First-principles data

When the (110) surface of Y3GaO6 (space group Cmc21) is calculated with r2SCAN meta-GGA, the ionization energy is 5.60 eV.